Computed values

With PET-OMat-S (machine-learned potential), we obtain for monoclinic Ag₆AuZn₂ (C2/m, no. 12) a Voigt–Reuss–Hill shear modulus of 18.77 GPa, a VRH-averaged elastic modulus E of 52.68 GPa, a Poisson's ratio (Hill) of 0.403, a longitudinal sound velocity v_l (polycrystalline) of 3.320 km s⁻¹, a transverse acoustic velocity v_T in polycrystalline form of 1.338 km s⁻¹ and a Debye temperature from elastic constants of 174.9 K.
With PET-OMat-S (machine-learned potential), we obtain for tetragonal AgCuIn₂Te₄ (I4̄2m, no. 121) a Voigt–Reuss–Hill shear modulus of 15.39 GPa, a VRH-averaged elastic modulus E of 40.90 GPa, an elastic stiffness c11 of 52.76 GPa, an elastic stiffness c12 of 34.22 GPa, an elastic stiffness c13 of 33.35 GPa and an elastic stiffness c33 of 50.88 GPa.